DFT results

Compound; Symmetry; Method; Absorption cross section per unit volume of a small sphere in water from 400 to 700 nm [μm²/μm³]; Absorption cross section per unit volume of a small sphere in water from 700 to 1350 nm [μm²/μm³]
Sc3MgPt4; P4/mmm; r²SCAN; 35; 3.1
La3ScZn4; P4/mmm; r²SCAN; 19; 4.6